{"compound": "clean TiN(100) surface", "system": "reaction [C4H3S]* + Ru(EtCp)2 → EtCp* + [C4H3S]Ru(EtCp)* (Ru(EtCp)2 = bis(ethylcyclopentadienyl)ruthenium) at a full inhibitor layer of thiophene (bound by thiophene → C4H3S* + ½ H2; 3.9 per nm²), less one molecule per cell,, 1.78 nm² cell", "method": "optB88-vdW//r2SCAN+rVV10", "remark": "not checked against measurements; from a constrained structure, not a true saddle", "apparent barrier (transition state vs. separated reactants) [eV]": 2.48, "barrier height measured from the adsorbed state [eV]": 3.82}
{"compound": "amorphous indium-zinc oxide (1:1 In:Zn)", "system": "O atom (bonded to 2 In and 2 Zn; to 3 In and 2 Zn without the defect; 3.20 Å from the defect) at an O vacancy holding one H (charge +1; as H on metal; the missing O was bonded to 4 In; nearest metals In at 2.1 Å, In at 2.2 Å, In at 2.8 Å, Zn at 3.2 Å and In at 3.2 Å)", "method": "LAK on r2SCAN geometries", "remark": "such values missed their lab check; a learned potential made the glass; includes a lasting rearrangement of the glass", "oxygen-17 quadrupolar coupling C_Q [MHz]": 4.44}
{"compound": "layered hexagonal GaN alloyed with Y (16.7% of the cation sublattice), flat layers imposed", "system": "clamped to the wurtzite phase's (0001) plane at -1% biaxial strain, one quasi-random Ga40Y8N48 cell", "method": "r2SCAN+rVV10", "effective coordination of Ga atoms": 3.1, "average bond length of Ga [angstrom]": 1.854, "effective coordination of Y atoms": 4.1, "average bond length of Y [angstrom]": 2.186, "effective coordination of N atoms": 2.9, "average bond length of N [angstrom]": 1.870}
{"compound": "Cl–Si(100)(2×1) with one Si–Cl bond per dimer atom", "system": "C atom (in C2H5; bonded to 3 H and C) of reacted AlEt3 (split into C4H10AlCl (with Cl from the slab, with no bond to the surface) and C2H5 (on Si)), coverage 0.85 per nm²", "method": "HSE06 ΔSCF on r2SCAN+rVV10 geometries", "remark": "not checked against measurements; other products may be lower", "C 1s XPS chemical shift vs. C bonded to 3 H and one C in gaseous triethylaluminium [eV]": -0.82}
{"compound": "sinoite (disilicon dinitride oxide)", "system": "Pd incorporated on the Si sublattice", "method": "HSE", "remark": "a further charge may be stable", "maximum stable charge state [e]": 1, "lowest value of q among the stable charge states [e]": -4}
{"compound": "elementary step *NO → *N + *O on the Ni/Si-terminated (111) surface of NiSi", "method": "harmonic transition-state theory on r2SCAN+rVV10//rev-vdW-DF2", "remark": "the same calculation in rev-vdW-DF2 missed its lab check on barriers", "decadic logarithm of the forward rate coefficient in s⁻¹ at 200 °C": 11.0, "decadic logarithm of the forward rate coefficient in s⁻¹ at 300 °C": 11.4, "decadic logarithm of the forward rate coefficient in s⁻¹ at 400 °C": 11.7, "base-10 logarithm of the per-site reverse rate constant in s⁻¹ at 300 °C and unit coverages": -12.6}
{"compound": "aqueous reaction Si(CH3)3(NHSi(OH)3) + H3PO4 → Si(CH3)3(NH2) + Si(OH)3(OP(O)(OH)2)", "system": "undissociated molecules at 1 mol/L in pure water, no explicit solvent", "method": "ωB97M-V/C-PCM//B3LYP-D4", "remark": "checked against only a few measurements", "Gibbs free energy of reaction at 25 °C [kJ/mol]": -35.7}
{"compound": "reaction AlH(CH₃)₂Cl* + RhCl₂* → Al(CH₃)₂Cl* + RhHCl₂* on the Al/Rh-terminated RhAl(110) surface", "method": "rev-vdW-DF2", "remark": "this method missed its lab check; a bond is so stretched that an adsorbate may be little more than its pieces; close to its periodic image, so may depend on the cell's size; only an estimate, as no saddle converged; further bonds break past the saddle", "reaction barrier referenced to the separately adsorbed reactants [eV]": 0.74}
{"compound": "electron-induced ion-pair dissociation of gaseous SiH₂(NiPr₂) into the SiH₂⁻ anion and a rearranged NiPr₂⁺ cation", "method": "PBE0-D3(BJ)//ωB97X-D3(BJ)", "remark": "not checked against measurements", "thermodynamic threshold (T = 0 K) [eV]": 6.94}
{"compound": "H-covered 3C-SiC(001)-2×1", "system": "band of the bend of SiH bonded to two C and Si (the higher in wavenumber of 2 such; one mode per cell) at the reacting site after the step CH3(g) + H* → CH4(g) (at a surface Si atom), 1.5 nm² cell", "method": "r2SCAN+rVV10", "remark": "the product may have lower forms; less sure, as it couples to atoms that were held", "harmonic wavenumber [cm⁻¹]": 756, "harmonic freq. (deuterated, H → D) [cm⁻¹]": 564}
{"compound": "thermal ALD of Ir on Ir(111) from Ir(EtCp)(chd), then CH3OH", "system": "doses: 10 Pa for 2 s then 100 Pa for 10 s, with 5 s purges, chd: 1,3-cyclohexadiene", "method": "a mean-field microkinetic model on optB88-vdW//rev-vdW-DF2 (worse than guessing on published processes)", "remark": "this model missed its lab check; the model has no sink for the precursor's carbon, so any that stays limits growth; no growth of Ir, with solid C favoured; that may be false, as this functional puts deposition too far uphill; not yet steady", "net Ir gain per ALD cycle at a substrate temperature of 100 °C [atoms/nm²]": 0.00}
{"compound": "Si0.5Ge0.5(100)-(2×1), with one H on each dimer atom versus amorphous SiO2 with 4.1 OH per nm²", "system": "initial uptake of SiH4 with no inhibitor, precursor at 10 Pa", "method": "transition-state theory on rev-vdW-DF2//r2SCAN+rVV10 (no better than guessing on published processes)", "remark": "this method missed its lab check on sticking probabilities; first steps on ideal surfaces, not a film's selectivity; one patch of a glass that a learned potential made; the slab has a lower form; this approach missed its lab check on selectivity", "log10 of the uptake rate on H-terminated SiGe over that on SiO2 (400 °C)": -2.8, "log10 of the uptake rate on H-terminated SiGe over that on SiO2 (500 °C)": -2.2, "log10 of the uptake rate on H-terminated SiGe over that on SiO2 (600 °C)": -1.7}
{"compound": "cleavage of hydrogen from surface-bound SiHBr₃, with SiBr₃ and H both staying adsorbed, on NbSi₂(101̄2) terminated by silicon", "method": "r2SCAN+rVV10//rev-vdW-DF2", "remark": "not checked against measurements", "ΔE of reaction with adsorbates at infinite separation [eV]": -1.13}
{"compound": "reactant complex of the gas-phase oxidative addition MoCp(CO)(NO) + Si2H6 → Mo(SiH3)2Cp(CO)(NO)", "system": "singlet", "method": "ωB97X-D3(BJ)", "Si–Si distance (breaking bond) [angstrom]": 2.33, "MBO of the breaking Si–Si bond": 0.93, "Mo–Si bond length (shorter bond formed by the reaction) [angstrom]": 2.50, "Mayer bond order (MBO) of the shorter Mo–Si bond made in the reaction": 0.73, "molybdenum–silicon distance of the longer bond formed during the reaction [angstrom]": 3.81, "Mayer bond order (MBO) of the longer Mo–Si bond made in the reaction": 0.02}
{"compound": "OH adsorbed on bare Ni(111)", "system": "coverage 1.20 per nm², intact", "method": "r2SCAN+rVV10", "deformation energy of the substrate [eV]": 0.15, "deformation energy of the adsorbate [eV]": 0.01, "adsorbate-surface interaction energy E_int at the adsorbed geometry [eV]": -3.77, "non-local van der Waals contribution to the adsorption energy [eV]": -0.14, "ZPE change on adsorption [eV]": 0.13, "maximum harmonic frequency of the adsorbate [cm⁻¹]": 3785}
{"compound": "reaction [Co(OH)₂(H₂O)₄]⁺(aq) ⇌ [Co(OH)₃(H₂O)₃](aq) + H⁺(aq)", "method": "ωB97M-V/SMD//B3LYP-D4 with no outer waters and a literature proton hydration energy", "remark": "this method missed its lab check; the method's mean absolute error on like measurements is 4.1 log units", "acidity constant pK_a at 25 °C": 4.9, "standard reaction free energy ΔG° at 25 °C [kJ/mol]": 27.8}